Aluminum-site arsenic in alpha-Al₂O₃ (charge -3, spin 1/2, about C1 symmetry, nucleus: Al with 6 O at 1.85 to 2.02 Å, 2.67 Å from the atom with the most spin) was studied in PBEsol on HSE06 geometries (remark: this charge is never the stable one; the isotropic part lacks core polarization), where its isotropic ²⁷Al hyperfine coupling a equals 35.6 MHz and its axial ²⁷Al hyperfine coupling b (A∥ = a + 2b) equals 5.21 MHz.
Within PBEsol on HSE06 geometries, the complex formed by nitrogen-site oxygen and a vacancy on the nitrogen sublattice in AlN (charge +1, spin 1/2, about Cs symmetry, nucleus: Al with 3 N at 1.88 to 1.92 Å, 2.92 Å from the atom with the most spin) (remark: the isotropic part lacks core polarization) is found to have an isotropic ²⁷Al hyperfine coupling a of 37.3 MHz and an axial ²⁷Al hyperfine coupling b (A∥ = a + 2b) of 7.21 MHz.
Within PBEsol on HSE06 geometries, the complex formed by gallium-site aluminum and a vacancy on the gallium sublattice in beta-Ga₂O₃ (charge -1, spin 1, on the Ga site with 4 O at a mean 1.84 Å and the Ga site with 4 O at a mean 1.84 Å, about C2h symmetry, nucleus: Al with 6 O at 1.91 to 1.98 Å, part of the defect, 3.73 Å from the atom with the most spin) (remark: the isotropic part lacks core polarization) is found to have an isotropic ²⁷Al hyperfine coupling a of -3.48 MHz and an axial ²⁷Al hyperfine coupling b (A∥ = a + 2b) of 0.34 MHz.